According to r²SCAN, NiAuF6 (space group P-1) has a phonon mean free path at 50% cumulative lattice thermal conductivity at 300 K (BTE, r2SCAN) of 27.0 nm and a four-phonon contribution to the total scattering rate of heat-carrying phonons at 300 K (BTE, r2SCAN) of 7.1 %.
According to r²SCAN, CuHg2BSe4 (space group I-4, No. 82) has a phonon mean free path at 50% cumulative lattice thermal conductivity at 300 K (BTE, r2SCAN) of 23.8 nm and a four-phonon contribution to the total scattering rate of heat-carrying phonons at 300 K (BTE, r2SCAN) of 26.8 %.
According to r²SCAN, LiGd2RuO6 (space group P2_1/c, No. 14) has a phonon mean free path at 50% cumulative lattice thermal conductivity at 300 K (BTE, r2SCAN) of 42.0 nm and a four-phonon contribution to the total scattering rate of heat-carrying phonons at 300 K (BTE, r2SCAN) of 6.6 %.
At the r2SCAN+rVV10 level, 18R-tin diselenide shows a phonon mean free path at 50% cumulative lattice thermal conductivity at 300 K (BTE, r2SCAN) of 27.0 nm, an isotopically pure average lattice thermal conductivity at 300 K (r2SCAN, BTE) of 6.30 W/(m·K), a four-phonon contribution to the total scattering rate of heat-carrying phonons at 300 K (BTE, r2SCAN) of 5.5 % and a relative increase in κph at T = 300 K with all elements monoisotopic (r²SCAN including dispersion forces) of 2.2 %.